According to PBE0-D4//rev-vdW-DF2, solid Mo(C11H19N2)O2Cl (C11H19N2 has SMILES CC(C)(C)c1cc(C(C)(C)C)[n-]n1) (molecular crystal, space group Cc, 4 formula units per primitive cell) (remark: the same calculation in rev-vdW-DF2 missed its lab check on differences between like compounds) has a vibrationless sublimation energy Δ_subE at 0 K of 102.8 kJ/mol, a Δ_subH at 298 K (approximated by static Δ_subE − 2RT) of 97.8 kJ/mol and a D4 contribution to ΔE_sub (static) of 108.0 kJ/mol.
At the rev-vdW-DF2 level, solid Ga(PMe3)H3 (molecular crystal, space group P21/m, 2 formula units per primitive cell) (remark: this method missed its lab check on differences between like compounds; this functional's sublimation energies depend on the pseudopotentials) shows a vibrationless sublimation energy Δ_subE at 0 K of 80.4 kJ/mol, a heat of sublimation at 298 K of 74.9 kJ/mol, a cohesive energy of the crystal relative to unrelaxed molecules of 89.5 kJ/mol and a negative of the intramolecular strain energy in the crystal of -9.0 kJ/mol.
At the rev-vdW-DF2 level, solid W(C6H5O)6 (C6H5O has SMILES [O-]c1ccccc1) (molecular crystal, space group P21/c, 4 formula units per primitive cell) (remark: this method missed its lab check on differences between like compounds; this functional's sublimation energies depend on the pseudopotentials) shows a vibrationless sublimation energy Δ_subE at 0 K of 205.4 kJ/mol, a Δ_subH at 298 K (approximated by static Δ_subE − 2RT) of 200.5 kJ/mol, a cohesive energy of the crystal relative to unrelaxed molecules of 226.1 kJ/mol and a negative of the intramolecular strain energy in the crystal of -20.6 kJ/mol.
According to rev-vdW-DF2, solid Ti(C14H19)Cl3 (C14H19 has SMILES CC1=C(C)C(C)c2c1c(C)[c-](C)c2C) (molecular crystal, space group P212121, 4 formula units per primitive cell) (remark: this method missed its lab check on differences between like compounds; this functional's sublimation energies depend on the pseudopotentials) has a vibrationless sublimation energy Δ_subE at 0 K of 125.0 kJ/mol, a Δ_subH at 298 K (approximated by static Δ_subE − 2RT) of 120.1 kJ/mol, a cohesive energy of the crystal relative to unrelaxed molecules of 128.7 kJ/mol and a negative of the intramolecular strain energy in the crystal of -3.6 kJ/mol.
At the r²SCAN-D4//rev-vdW-DF2 level, the sublimation Mg2(iPr-amd)4(s) → Mg2(iPr-amd)4(g) (molecular crystal, space group C2/c, 2 formula units per primitive cell) (remark: the same calculation in rev-vdW-DF2 missed its lab check on differences between like compounds) shows a vibrationless sublimation energy Δ_subE at 0 K of 147.3 kJ/mol, a Δ_subH at 298 K (approximated by static Δ_subE − 2RT) of 142.4 kJ/mol and a D4 contribution to ΔE_sub (static) of 108.9 kJ/mol.
According to PBE0-D4//rev-vdW-DF2, the vaporization of 1/4 Rh4F20(s) as RhF5(g) (molecular crystal, space group P21/c, 2 formula units per primitive cell) (remark: the same calculation in rev-vdW-DF2 missed its lab check on differences between like compounds; a free molecule has an imaginary mode; a free molecule's electronic state is unsure) has a vibrationless sublimation energy Δ_subE at 0 K of 159.5 kJ/mol and a heat of sublimation at 298 K of 153.4 kJ/mol.
According to r²SCAN-D4//rev-vdW-DF2, solid Al(C11H13N2O)(Me)2 (C11H13N2O has SMILES CC([O-])=CC(C)=NCc1ccccn1) (molecular crystal, space group Pnma, 4 formula units per primitive cell) (remark: the same calculation in rev-vdW-DF2 missed its lab check on differences between like compounds) has a vibrationless sublimation energy Δ_subE at 0 K of 113.4 kJ/mol, a Δ_subH at 298 K (approximated by static Δ_subE − 2RT) of 108.4 kJ/mol and a D4 contribution to ΔE_sub (static) of 68.2 kJ/mol.
According to r²SCAN-D4//rev-vdW-DF2, solid Zr(C11H23N2)(C5Me5)(Me)2 (C11H23N2 has SMILES CCN=C([N-]C(C)(C)C)C(C)(C)C) (molecular crystal, space group P21/c, 4 formula units per primitive cell, an ordered model of a disordered crystal) (remark: the same calculation in rev-vdW-DF2 missed its lab check on differences between like compounds) has a vibrationless sublimation energy Δ_subE at 0 K of 116.3 kJ/mol, a Δ_subH at 298 K (approximated by static Δ_subE − 2RT) of 111.4 kJ/mol and a D4 contribution to ΔE_sub (static) of 81.6 kJ/mol.